Simulation summary

Cs2Np2O7 (C2/m) | r2SCAN+U | calculated direct gap E_g^dir 1.76 eV | calculated band gap with SOC 1.21 eV
H2 K2 S1 (I4/mmm, no. 139) | HSE06 hybrid DFT | calculated direct gap E_g^dir 4.79 eV | calculated band gap with SOC 4.55 eV